Crystal	Case	Method	Remark	Result
AlN (aluminum nitride)	hydrogen-magnesium pair (H_i–Mg_Al), -1 charge state, S = 1/2, symmetry close to Cs	PBEsol on HSE06 geometries	this charge is never the stable one	total spin-up minus spin-down population of the Al atoms 0.11 electrons; total spin-up minus spin-down population of the H atoms 0.47 electrons; total spin-up minus spin-down population of the Mg atoms 0.00 electrons; total spin-up minus spin-down population of the N atoms 0.42 electrons
α-Al2O3	rhenium substitutional on aluminum, q = +2, S = 1, approximate C1 symmetry	PBEsol on HSE06 geometries	-	total spin-up minus spin-down population of the Al atoms 0.06 electrons; total spin-up minus spin-down population of the O atoms 0.58 electrons; total spin-up minus spin-down population of the Re atoms 1.36 electrons